## SnNb2O6 (R3m)
r2SCAN results
largest phonon frequency in the Brillouin zone: 941 cm⁻¹
ωLO,max at Γ: 936 cm⁻¹
average phonon frequency: 342 cm⁻¹
Debye temperature from the mean lattice vibrational frequency: 657 K
maximum phonon gap width Δω_max: 88 cm⁻¹
zero-point energy correction: 63.7 meV/atom

## KLiMnO2 (C2/m)
r²SCAN+U results
largest phonon frequency in the Brillouin zone: 630 cm⁻¹
ωLO,max at Γ: 617 cm⁻¹
average phonon frequency: 298 cm⁻¹
Debye temperature from the mean lattice vibrational frequency: 572 K
maximum phonon gap width Δω_max: 7 cm⁻¹
zero-point energy correction: 55.5 meV/atom

## K2TiF5 (Pnma)
r²SCAN+U results
largest phonon frequency in the Brillouin zone: 634 cm⁻¹
ωLO,max at Γ: 634 cm⁻¹
average phonon frequency: 231 cm⁻¹
Debye temperature from the mean lattice vibrational frequency: 444 K
maximum phonon gap width Δω_max: 0 cm⁻¹
zero-point energy correction: 43.0 meV/atom

## palmierite-type tribarium phosphate
r2SCAN results
largest phonon frequency in the Brillouin zone: 1113 cm⁻¹
ωLO,max at Γ: 1113 cm⁻¹
average phonon frequency: 410 cm⁻¹
Debye temperature from the mean lattice vibrational frequency: 787 K
maximum phonon gap width Δω_max: 322 cm⁻¹
zero-point energy correction: 76.3 meV/atom

## MgS (R3m)
r2SCAN results
largest phonon frequency in the Brillouin zone: 435 cm⁻¹
ωLO,max at Γ: 435 cm⁻¹
average phonon frequency: 249 cm⁻¹
Debye temperature from the mean lattice vibrational frequency: 477 K
maximum phonon gap width Δω_max: 19 cm⁻¹
zero-point energy correction: 46.3 meV/atom
experiment: MgS (NaCl type, Fm-3m): zone-centre LO phonon = 430 cm⁻¹

## α-Bi2O2(SeO3) (Aem2)
r²SCAN+rVV10 results
largest phonon frequency in the Brillouin zone: 820 cm⁻¹
ωLO,max at Γ: 820 cm⁻¹
average phonon frequency: 294 cm⁻¹
Debye temperature from the mean lattice vibrational frequency: 564 K
maximum phonon gap width Δω_max: 26 cm⁻¹
zero-point energy correction: 54.6 meV/atom

## Mg2NiO4 (Imma)
r²SCAN+U results
largest phonon frequency in the Brillouin zone: 758 cm⁻¹
ωLO,max at Γ: 758 cm⁻¹
average phonon frequency: 431 cm⁻¹
Debye temperature from the mean lattice vibrational frequency: 826 K
maximum phonon gap width Δω_max: 0 cm⁻¹
zero-point energy correction: 80.1 meV/atom

## NaPF6·H2O (Pnna)
r2SCAN results
remark: has imaginary modes
largest phonon frequency in the Brillouin zone: 3798 cm⁻¹
ωLO,max at Γ: 3798 cm⁻¹

## LaFe2P2 (I4/mmm)
r2SCAN results
largest phonon frequency in the Brillouin zone: 374 cm⁻¹
average phonon frequency: 217 cm⁻¹
Debye temperature from the mean lattice vibrational frequency: 416 K
maximum phonon gap width Δω_max: 16 cm⁻¹
zero-point energy correction: 40.3 meV/atom
specific isochoric heat capacity cv at T = 298 K: 0.359 kJ/(kg K)

## YMgScS4 (Imma)
r2SCAN results
largest phonon frequency in the Brillouin zone: 396 cm⁻¹
ωLO,max at Γ: 396 cm⁻¹
average phonon frequency: 218 cm⁻¹
Debye temperature from the mean lattice vibrational frequency: 419 K
maximum phonon gap width Δω_max: 0 cm⁻¹
zero-point energy correction: 40.6 meV/atom

## CaCuAs2O7 (P21/c)
r2SCAN results
largest phonon frequency in the Brillouin zone: 938 cm⁻¹
average phonon frequency: 390 cm⁻¹
Debye temperature from the mean lattice vibrational frequency: 747 K
maximum phonon gap width Δω_max: 196 cm⁻¹
zero-point energy correction: 72.5 meV/atom
specific isochoric heat capacity cv at T = 298 K: 0.552 kJ/(kg K)

## quadruple perovskite CaCu3Mn4O12 (Im-3)
r²SCAN+U results
remark: may be too low, without LO-TO splitting
largest phonon frequency in the Brillouin zone: 707 cm⁻¹

## bismuth disulfide (C2/m)
r²SCAN+rVV10 results
largest phonon frequency in the Brillouin zone: 466 cm⁻¹
average phonon frequency: 168 cm⁻¹
Debye temperature from the mean lattice vibrational frequency: 322 K
maximum phonon gap width Δω_max: 150 cm⁻¹
zero-point energy correction: 31.2 meV/atom
specific isochoric heat capacity cv at T = 298 K: 0.255 kJ/(kg K)

## KCeS2 (R-3m)
r²SCAN+rVV10 results
largest phonon frequency in the Brillouin zone: 290 cm⁻¹
ωLO,max at Γ: 290 cm⁻¹
average phonon frequency: 160 cm⁻¹
Debye temperature from the mean lattice vibrational frequency: 308 K
maximum phonon gap width Δω_max: 0 cm⁻¹
zero-point energy correction: 29.8 meV/atom

## Au2SnF8 (P-1)
r²SCAN+rVV10 results
largest phonon frequency in the Brillouin zone: 675 cm⁻¹
ωLO,max at Γ: 675 cm⁻¹
average phonon frequency: 272 cm⁻¹
Debye temperature from the mean lattice vibrational frequency: 521 K
maximum phonon gap width Δω_max: 77 cm⁻¹
zero-point energy correction: 50.5 meV/atom

## jacobsite (manganous ferrite)
r²SCAN+U results
largest phonon frequency in the Brillouin zone: 633 cm⁻¹
average phonon frequency: 344 cm⁻¹
Debye temperature from the mean lattice vibrational frequency: 660 K
maximum phonon gap width Δω_max: 19 cm⁻¹
zero-point energy correction: 64.0 meV/atom
specific isochoric heat capacity cv at T = 298 K: 0.593 kJ/(kg K)

## Cu2HgO4 (I41/amd)
r2SCAN results
largest phonon frequency in the Brillouin zone: 680 cm⁻¹
ωLO,max at Γ: 672 cm⁻¹
average phonon frequency: 343 cm⁻¹
Debye temperature from the mean lattice vibrational frequency: 659 K
maximum phonon gap width Δω_max: 23 cm⁻¹
zero-point energy correction: 63.9 meV/atom

## Li2VO2(PO4) (Pna21)
r2SCAN results
largest phonon frequency in the Brillouin zone: 1180 cm⁻¹
ωLO,max at Γ: 1180 cm⁻¹
average phonon frequency: 466 cm⁻¹
Debye temperature from the mean lattice vibrational frequency: 895 K
maximum phonon gap width Δω_max: 259 cm⁻¹
zero-point energy correction: 86.8 meV/atom

## Sr2ScGaSe5 (Cmc21)
r²SCAN+rVV10 results
largest phonon frequency in the Brillouin zone: 303 cm⁻¹
ωLO,max at Γ: 301 cm⁻¹
average phonon frequency: 142 cm⁻¹
Debye temperature from the mean lattice vibrational frequency: 272 K
maximum phonon gap width Δω_max: 0 cm⁻¹
zero-point energy correction: 26.3 meV/atom

## rock-salt CsCl (Fm-3m)
r²SCAN+rVV10 results
largest phonon frequency in the Brillouin zone: 161 cm⁻¹
ωLO,max at Γ: 161 cm⁻¹
average phonon frequency: 82 cm⁻¹
Debye temperature from the mean lattice vibrational frequency: 158 K
maximum phonon gap width Δω_max: 30 cm⁻¹
zero-point energy correction: 15.3 meV/atom
experiment: CsCl (CsCl type, Pm-3m): zone-centre LO phonon = 165 cm⁻¹ (infrared reflectivity oscillator fit), Debye temperature = 174 K (calorimetric)

## KBaMnO4 (Pnma)
r²SCAN+U results
largest phonon frequency in the Brillouin zone: 871 cm⁻¹
ωLO,max at Γ: 863 cm⁻¹
average phonon frequency: 301 cm⁻¹
Debye temperature from the mean lattice vibrational frequency: 577 K
maximum phonon gap width Δω_max: 386 cm⁻¹
zero-point energy correction: 55.9 meV/atom

## Sr4CaO5 (I4/m)
r2SCAN results
largest phonon frequency in the Brillouin zone: 493 cm⁻¹
ωLO,max at Γ: 493 cm⁻¹
average phonon frequency: 233 cm⁻¹
Debye temperature from the mean lattice vibrational frequency: 447 K
maximum phonon gap width Δω_max: 0 cm⁻¹
zero-point energy correction: 43.4 meV/atom

## Ba2Co2ClF7 (P21/m)
r²SCAN+U results
largest phonon frequency in the Brillouin zone: 512 cm⁻¹
ωLO,max at Γ: 509 cm⁻¹
average phonon frequency: 215 cm⁻¹
Debye temperature from the mean lattice vibrational frequency: 412 K
maximum phonon gap width Δω_max: 0 cm⁻¹
zero-point energy correction: 39.9 meV/atom

## BeGeSb2 (I-42d)
r²SCAN+rVV10 results
remark: may be too low, without LO-TO splitting
largest phonon frequency in the Brillouin zone: 507 cm⁻¹

## SrSnVO5 (C2/c)
r²SCAN+U results
largest phonon frequency in the Brillouin zone: 831 cm⁻¹

## YGa2 (P6/mmm)
r2SCAN results
largest phonon frequency in the Brillouin zone: 282 cm⁻¹
average phonon frequency: 148 cm⁻¹
Debye temperature from the mean lattice vibrational frequency: 284 K
maximum phonon gap width Δω_max: 0 cm⁻¹
zero-point energy correction: 27.5 meV/atom
specific isochoric heat capacity cv at T = 298 K: 0.312 kJ/(kg K)

## Ag4(SO4)Te (P213)
r2SCAN results
largest phonon frequency in the Brillouin zone: 1140 cm⁻¹
ωLO,max at Γ: 1140 cm⁻¹
average phonon frequency: 298 cm⁻¹
Debye temperature from the mean lattice vibrational frequency: 572 K
maximum phonon gap width Δω_max: 339 cm⁻¹
zero-point energy correction: 55.5 meV/atom

## Ba2Ge2Se5 (Pnma)
r²SCAN+rVV10 results
largest phonon frequency in the Brillouin zone: 308 cm⁻¹
ωLO,max at Γ: 308 cm⁻¹
average phonon frequency: 126 cm⁻¹
Debye temperature from the mean lattice vibrational frequency: 241 K
maximum phonon gap width Δω_max: 35 cm⁻¹
zero-point energy correction: 23.4 meV/atom

## Ba2ScO3F (I4mm)
r2SCAN results
largest phonon frequency in the Brillouin zone: 680 cm⁻¹
ωLO,max at Γ: 601 cm⁻¹
average phonon frequency: 249 cm⁻¹
Debye temperature from the mean lattice vibrational frequency: 478 K
maximum phonon gap width Δω_max: 78 cm⁻¹
zero-point energy correction: 46.4 meV/atom

## gallium metaphosphate (P21/c)
r2SCAN results
largest phonon frequency in the Brillouin zone: 1361 cm⁻¹
ωLO,max at Γ: 1347 cm⁻¹
average phonon frequency: 547 cm⁻¹
Debye temperature from the mean lattice vibrational frequency: 1050 K
maximum phonon gap width Δω_max: 94 cm⁻¹
zero-point energy correction: 101.8 meV/atom

## TaMo2O8 (Cm)
r²SCAN+U results
largest phonon frequency in the Brillouin zone: 1033 cm⁻¹
ωLO,max at Γ: 1030 cm⁻¹
average phonon frequency: 385 cm⁻¹
Debye temperature from the mean lattice vibrational frequency: 739 K
maximum phonon gap width Δω_max: 218 cm⁻¹
zero-point energy correction: 71.6 meV/atom

## SrAs2O4 (C2)
r²SCAN+rVV10 results
largest phonon frequency in the Brillouin zone: 825 cm⁻¹
ωLO,max at Γ: 825 cm⁻¹